cyclic surface species [C(C(CH2)(CH3))CHCHC(CH3)CHCH] on Ru(10-15) by rev-vdW-DF2 (remark: this method missed its lab check on binding energies) => harmonic free energy of adsorption at 10 Pa (200 °C) -2.49 eV, harmonic free energy of adsorption at 10 Pa (300 °C) -2.17 eV, harmonic free energy of adsorption at 10 Pa (400 °C) -1.85 eV
Si(CH3)3(N(C(CH3)(NCH3))(CH3))/Co(0001) by optB88-vdW//rev-vdW-DF2 (remark: the same calculation in rev-vdW-DF2 missed its lab check on binding energies) => harmonic free energy of adsorption at 10 Pa (200 °C) 0.23 eV, harmonic free energy of adsorption at 10 Pa (300 °C) 0.58 eV, harmonic free energy of adsorption at 10 Pa (400 °C) 0.92 eV
H2O adsorbed on Si/Ti-terminated C54-TiSi2(131) (axes a < b < c) by rev-vdW-DF2 (remark: this method missed its lab check on binding energies) => harmonic free energy of adsorption at 10 Pa (200 °C) -0.03 eV, harmonic free energy of adsorption at 10 Pa (300 °C) 0.18 eV, harmonic free energy of adsorption at 10 Pa (400 °C) 0.39 eV
WOF4 on W(110) by rev-vdW-DF2 (remark: this method missed its lab check on binding energies) => harmonic free energy of adsorption at 10 Pa (200 °C) -1.52 eV, harmonic free energy of adsorption at 10 Pa (300 °C) -1.24 eV, harmonic free energy of adsorption at 10 Pa (400 °C) -0.97 eV
HiPr-amd adsorbed on Co/Si-terminated CoSi(100), HiPr-amd: N,N'-diisopropylacetamidine by r²SCAN+rVV10//rev-vdW-DF2 (remark: the same calculation in rev-vdW-DF2 missed its lab check on binding energies; the slab's lower magnetic state isn't used) => harmonic free energy of adsorption at 10 Pa (200 °C) -0.67 eV, harmonic free energy of adsorption at 10 Pa (300 °C) -0.33 eV, harmonic free energy of adsorption at 10 Pa (400 °C) 0.00 eV
BI3 on Cu(111) by optB88-vdW//rev-vdW-DF2 (remark: the same calculation in rev-vdW-DF2 missed its lab check on binding energies; some starts fell apart, so it may be short-lived) => harmonic free energy of adsorption at 10 Pa (200 °C) -0.59 eV, harmonic free energy of adsorption at 10 Pa (300 °C) -0.34 eV, harmonic free energy of adsorption at 10 Pa (400 °C) -0.09 eV
CH3CHO on Al/Rh-terminated RhAl(110) by optB88-vdW//rev-vdW-DF2 (remark: the same calculation in rev-vdW-DF2 missed its lab check on binding energies) => harmonic free energy of adsorption at 10 Pa (200 °C) 0.30 eV, harmonic free energy of adsorption at 10 Pa (300 °C) 0.58 eV, harmonic free energy of adsorption at 10 Pa (400 °C) 0.85 eV
PF3 on Ir(111) by r²SCAN+rVV10//rev-vdW-DF2 (remark: the same calculation in rev-vdW-DF2 missed its lab check on binding energies) => harmonic free energy of adsorption at 10 Pa (200 °C) -1.20 eV, harmonic free energy of adsorption at 10 Pa (300 °C) -0.95 eV, harmonic free energy of adsorption at 10 Pa (400 °C) -0.70 eV
CH3N(CH3)CH2CH2NCH2 on Ni/Si-terminated NiSi(111) by optB88-vdW//rev-vdW-DF2 (remark: the same calculation in rev-vdW-DF2 missed its lab check on binding energies) => harmonic free energy of adsorption at 10 Pa (200 °C) -1.13 eV, harmonic free energy of adsorption at 10 Pa (300 °C) -0.80 eV, harmonic free energy of adsorption at 10 Pa (400 °C) -0.47 eV
AlH3(N(CH3)3) adsorbed on Al/Co-terminated CoAl(110) by RPBE//rev-vdW-DF2 (remark: the same calculation in rev-vdW-DF2 missed its lab check on binding energies) => harmonic free energy of adsorption at 10 Pa (200 °C) -1.17 eV, harmonic free energy of adsorption at 10 Pa (300 °C) -0.91 eV, harmonic free energy of adsorption at 10 Pa (400 °C) -0.65 eV
AlH2(EtCp) adsorbed on Al/Ni-terminated NiAl(110) by RPBE//rev-vdW-DF2 (remark: the same calculation in rev-vdW-DF2 missed its lab check on binding energies; some starts fell apart, so it may be short-lived) => harmonic free energy of adsorption at 10 Pa (200 °C) 0.10 eV, harmonic free energy of adsorption at 10 Pa (300 °C) 0.37 eV, harmonic free energy of adsorption at 10 Pa (400 °C) 0.64 eV
SiCl4 adsorbed on Mo(321) by r²SCAN+rVV10//rev-vdW-DF2 (remark: the same calculation in rev-vdW-DF2 missed its lab check on binding energies; some starts fell apart, so it may be short-lived) => harmonic free energy of adsorption at 10 Pa (200 °C) 0.27 eV, harmonic free energy of adsorption at 10 Pa (300 °C) 0.50 eV, harmonic free energy of adsorption at 10 Pa (400 °C) 0.72 eV
CH2C(OH)CHCO on Ni(111) by RPBE//rev-vdW-DF2 (remark: the same calculation in rev-vdW-DF2 missed its lab check on binding energies) => harmonic free energy of adsorption at 10 Pa (200 °C) 0.69 eV, harmonic free energy of adsorption at 10 Pa (300 °C) 1.00 eV, harmonic free energy of adsorption at 10 Pa (400 °C) 1.30 eV
adsorbed SiCl3CH3 on the Ru/Si-terminated (110) surface of CsCl-type RuSi by r²SCAN+rVV10//rev-vdW-DF2 (remark: the same calculation in rev-vdW-DF2 missed its lab check on binding energies) => harmonic free energy of adsorption at 10 Pa (200 °C) 0.60 eV, harmonic free energy of adsorption at 10 Pa (300 °C) 0.84 eV, harmonic free energy of adsorption at 10 Pa (400 °C) 1.08 eV
AlCp adsorbed on Al-terminated γ-TiAl(110) by rev-vdW-DF2 (remark: this method missed its lab check on binding energies) => harmonic free energy of adsorption at 10 Pa (200 °C) -0.80 eV, harmonic free energy of adsorption at 10 Pa (300 °C) -0.56 eV, harmonic free energy of adsorption at 10 Pa (400 °C) -0.33 eV
fluorine adatom on the silicon-terminated NiSi2(111) surface by optB88-vdW//rev-vdW-DF2 (remark: the same calculation in rev-vdW-DF2 missed its lab check on binding energies) => harmonic free energy of adsorption at 10 Pa (200 °C) -4.39 eV, harmonic free energy of adsorption at 10 Pa (300 °C) -4.18 eV, harmonic free energy of adsorption at 10 Pa (400 °C) -3.97 eV